Computed values

## CHCHO(ads) → CHCO(ads) + H(ads) on the Ir(100) surface
non-spin-polarized r2SCAN+rVV10//rev-vdW-DF2 in VASP results
remark: the same calculation in rev-vdW-DF2 missed its lab check; these minima needn't be the lowest
forward barrier height from the neighboring reactant-side minimum to the saddle point: 0.110 eV
barrier of the reverse reaction from the nearest minimum on the product side of the transition state: 0.813 eV

## the reaction SiH3Br* → SiH3* + Br* on ScSi(010)
non-spin-polarized r2SCAN+rVV10//rev-vdW-DF2 in VASP results
remark: the same calculation in rev-vdW-DF2 missed its lab check; these minima needn't be the lowest
forward barrier height from the neighboring reactant-side minimum to the saddle point: 0.016 eV
barrier of the reverse reaction from the nearest minimum on the product side of the transition state: 0.544 eV

## reaction Pt(Cp)* → Pt* + (Cp)* on Pt(111)
non-spin-polarized r2SCAN+rVV10//rev-vdW-DF2 in VASP results
remark: the same calculation in rev-vdW-DF2 missed its lab check; these minima needn't be the lowest
forward barrier height from the neighboring reactant-side minimum to the saddle point: 0.339 eV
barrier of the reverse reaction from the nearest minimum on the product side of the transition state: 0.215 eV

## CH3C(CH2)N* → CH3C(CH)N* + H* on NiSi(010)
non-spin-polarized r2SCAN+rVV10//rev-vdW-DF2 in VASP results
remark: the same calculation in rev-vdW-DF2 missed its lab check; these minima needn't be the lowest
forward barrier height from the neighboring reactant-side minimum to the saddle point: 0.804 eV
barrier of the reverse reaction from the nearest minimum on the product side of the transition state: 0.455 eV